Calculated properties

* HfWNiSi3 (space group Pm): DFT (r2SCAN) DOS near EF (about ±0.4 eV) 0.405 states/eV per atom